Formula & Space group & System & Method & Result \\
\hline
InGaAs2 & P3m1 & -1.5% biaxial strain in the (11-20) plane & PET-MAD-S 1.6 (machine-learned potential) & average volume per atom 25.2 Å³ per atom \\
PtSn4 & Ccce & -2.4% biaxial strain in the (001) plane & DFT-PBE & mean density of states in a window of roughly ±0.2 eV centred on E$_F$ 0.309 states/eV per atom \\
GePb$_5$ & P3m1 & - & SCAN & mean density of states in a window of roughly ±0.2 eV centred on E$_F$ 0.247 states/eV per atom \\
RuRhCo2 & C2/m & - & PET-OMat-S (machine-learned potential) & average volume per atom 12.5 Å³ per atom \\